First-principles data

Be on Ga's site next to Si on Ga's site in zinc-blende GaAs in F-43m (charge 0, Cs symmetry, local vibrational mode: the 5th highest of 6) was studied in r2SCAN, where its change in harmonic wavenumber when the defect's silicon-28 atom is replaced by silicon-30 equals -10.1 cm-1. Within r2SCAN, O on P's site next to Si on In's site in zinc-blende InP in F-43m (charge +2, Cs symmetry, local vibrational mode: the 5th highest of 7 found about its light atoms, in a phonon gap) (remark: its lab check passed, but had no case like this; the defect has a further local mode, which wasn't calculated) is found to have a harmonic ¹⁶O → ¹⁸O isotope shift for the defect O atom of -2.0 cm-1 and a change in harmonic wavenumber when the defect's silicon-28 atom is replaced by silicon-30 of -0.4 cm-1. A Zr_Y-Si_Y pair in cubic yttria (charge -1, C1 symmetry, local vibrational mode: the highest of 2 found about its light atoms, mainly a stretch of O-Si) was studied in r2SCAN (remark: its lab check passed, but had no case like this), where its change in harmonic wavenumber when the defect's silicon-28 atom is replaced by silicon-30 equals -6.8 cm-1 and its harmonic isotopic shift on replacing ¹⁶O with ¹⁸O at a site 1.71 Å from the defect's Si equals -25.7 cm-1. Within r2SCAN, a Ta_W-N_S pair in 2H-tungsten disulfide in P63/mmc, no. 194 (2H polytype, at the measured lattice, charge 0, Cs symmetry, local vibrational mode: the highest of 4) is found to have a harmonic wavenumber shift Δν for ¹⁵N-for-¹⁴N substitution at the defect's nitrogen atom of -19.9 cm-1. The point defect P_Ge in α-quartz germania in P3121, no. 152 (charge +1, C2 symmetry, local vibrational mode: the 2nd highest of 9, mainly a stretch of O-P) was studied in r2SCAN (remark: its lab check passed, but had no case like this), where its harmonic isotopic shift on replacing ¹⁶O with ¹⁸O at a site 1.54 Å from the defect's P equals -12.4 cm-1. Interstitial N in wurtzite AlN in P63mc (charge +3, Cs symmetry, local vibrational mode: the only one, mainly a stretch of N-N) was studied in r2SCAN, where its harmonic wavenumber shift Δν for ¹⁵N-for-¹⁴N substitution at the defect's nitrogen atom equals -33.9 cm-1 and its change in harmonic vibrational wavenumber when one ¹⁴N lying 1.13 Å from the defect's nitrogen is replaced by ¹⁵N equals -37.1 cm-1. Within r2SCAN, the point defect N_i in beta-silicon carbide (3C polytype, charge 0, C2v symmetry, local vibrational mode: the 2nd highest of 4, mostly of atoms other than the defect's N) is found to have a Δν_harm (¹²C→¹³C, one C at 1.39 Å from defect N) of -31.6 cm-1. Within r2SCAN, a B_Ga-As_N pair in alpha-gallium nitride (charge +2, C1 symmetry, local vibrational mode: the highest of 8) is found to have a harmonic vibrational frequency shift on substituting ¹⁰B for the defect's ¹¹B of 28.9 cm-1. A H_i-V_O pair in α-tin monoxide in P4/nmm, no. 129 (charge +1, Cs but nearly D2d symmetry, local vibrational mode: the 2nd highest of 3) was studied in r2SCAN (remark: the H fills the vacancy; less sure, as it changed much in a smaller cell), where its H→D isotope shift of the defect's harmonic vibrational frequency equals -226.8 cm-1 and its ratio of harmonic wavenumbers before and after replacing the H atom in the defect with deuterium equals 1.361. A H_i-Mg_Al pair in rhombohedral LAO in R-3c, no. 167 (charge 0, C1 symmetry, local vibrational mode: the highest of 4, mainly a stretch of O-H) was studied in r2SCAN (remark: may depend on the cell's size and k-points; rough, as the stretch pulls hard on its neighbours), where its H→D isotope shift of the defect's harmonic vibrational frequency equals -848.5 cm-1, its ratio of harmonic wavenumbers before and after replacing the H atom in the defect with deuterium equals 1.369 and its harmonic isotopic shift on replacing ¹⁶O with ¹⁸O at a site 0.99 Å from the defect's H equals -11.5 cm-1. Within r2SCAN, Mg on In's site next to Si on In's site in bixbyite In2O3 in Ia-3 (charge 0, C1 symmetry, local vibrational mode: the 4th highest of 6 found about its light atoms, mainly a stretch of O-Si) (remark: its lab check passed, but had no case like this; the structure may be metastable in r2SCAN; further local modes may be missing) is found to have a change in harmonic wavenumber when the defect's silicon-28 atom is replaced by silicon-30 of -4.8 cm-1 and a harmonic isotopic shift on replacing ¹⁶O with ¹⁸O at a site 1.70 Å from the defect's Si of -14.3 cm-1. Within r2SCAN, a H_i-Zr_Hf pair in ferroelectric orthorhombic hafnia (charge +1, C1 symmetry, local vibrational mode: the 3rd highest of 3, a bend or wag of H across its bond to O) (remark: may lie within the host's longitudinal optical band) is found to have a harmonic isotopic shift on replacing ¹⁶O with ¹⁸O at a site 0.97 Å from the defect's H of -2.1 cm-1. Within r2SCAN, a La_Al-C_Al pair in corundum (aluminum oxide) (charge 0, C1 symmetry, local vibrational mode: the highest of 3) (remark: its lab check passed, but had no case like this) is found to have a harmonic vibrational frequency shift on substituting ¹³C for the defect's ¹²C of -34.9 cm-1 and a harmonic isotopic shift on replacing ¹⁶O with ¹⁸O at a site 1.33 Å from the defect's C of -13.4 cm-1. Within r2SCAN, a Si_Zr-Mg_Zr pair in monoclinic zirconium dioxide in P21/c, no. 14 (charge -2, C1 symmetry, local vibrational mode: the 2nd highest of 3, mainly a stretch of O-Si) (remark: its lab check passed, but had no case like this; the structure may be metastable in r2SCAN) is found to have a change in harmonic wavenumber when the defect's silicon-28 atom is replaced by silicon-30 of -7.6 cm-1 and a harmonic isotopic shift on replacing ¹⁶O with ¹⁸O at a site 1.64 Å from the defect's Si of -31.1 cm-1.